trigonal WSSe (P3m1) by rev-vdW-DF2 → K0 48 GPa
rhombohedral ordered Sc0.5In0.5N (R-3m) by r2SCAN meta-GGA → K0 200 GPa
perovskite magnesium metagermanate (Pnma) by rigid-ion Morse (force field) → K0 219 GPa; vs lab value: bulk modulus = 229 GPa (perovskite)
tetragonal NiNa2O2 (I4/mmm) by AM05 → K0 32 GPa
Ga3Al3NP5 (Pmm2) by PET-OMAD-S (machine-learned potential) → K0 90 GPa
trigonal AlGaCu2O4 (P-3m1) by SevenNet-0 (machine-learned potential) → K0 164 GPa
InGaAl2N4 (P-42m) by SevenNet-l3i5+D3(BJ) (machine-learned potential) → K0 171 GPa
Mg4PCl5 (P-62m) by PET-OMAD-S (machine-learned potential) → K0 36 GPa